First-principles data

According to GGA-PBEsol, Na4CuNCl2 in #71 has a lowest optical phonon at the zone centre (negative if imaginary) of 67.31 cm⁻¹.
According to HISS, In5PSb4 in R3m has a volume of 32.4 Å³/atom.
According to r2SCAN meta-GGA, ZrTi2B6 in #166 has a formation energy of -1.06 eV/atom.
At the MS1 level, ZnSiN2 in #160 shows a mean electron effective mass of 0.23 m_e.
At the PET-OMat-S (machine-learned potential) level, Rh2Cu3 in #139 (P = 16 GPa) (remark: without LO-TO splitting) shows a highest zone-center phonon frequency of 289 cm-1.
At the DFT-LDA level, PS2 in #12 shows a calculated smallest direct gap of 0.851 eV.
At the GGA-PBEsol level, pyrite-type SiN2 (under uniaxial strain of +2% in the [111] direction) shows an energy relative to the unstrained cell of 7.382 meV/atom and a uniaxial stress, positive in tension of 16.06 GPa.
According to GGA-PBEsol, AgTlS in #187 has a shear modulus (Hill average) of 12.50 GPa, a Young's modulus (Hill average) of 34.51 GPa, a Poisson's ratio (Hill average) of 0.380, a longitudinal speed of sound in a polycrystal of 2.806 km/s, a transverse speed of sound in a polycrystal of 1.234 km/s and an elastic Debye temperature of 145.4 K.
At the r2SCAN meta-GGA level, InBiO4 in #65 (+1.5% (001) biaxial strain) shows a lowest optical phonon at the zone centre (negative if imaginary) of 88.55 cm⁻¹.
According to AM05, PbSbO2Br in #63 has a mean electronic relative permittivity of 6.041 and a long-wavelength refractive index (mean over directions) of 2.458.
At the rMGGAC level, IrGe in #198 shows a density of states within about 0.2 eV of the Fermi level of 0.154 states/eV per atom.
At the PET-MAD-S 1.6 (machine-learned potential) level, AgHg2InS4 in #121 shows a volume of 25.3 Å³/atom.